DFT results

| formula | case | theory | remark | ¹⁷O quadrupolar coupling constant C_Q [MHz] | EFG asymmetry parameter η |
|---|---|---|---|---|---|
| non-crystalline InGaZnO4 | O atom (bonded to 1 In, 1 Ga and 1 Zn; 2.89 Å from the defect) at an O vacancy (charge +2; the missing O was bonded to 1 In, 1 Ga and 1 Zn; nearest metals In at 2.2 Å, Ga at 2.4 Å, Zn at 2.7 Å, Zn at 2.8 Å and In at 3.2 Å) | DFT-r2SCAN | such values missed their lab check; a learned potential made the glass | 3.91 | 0.51 |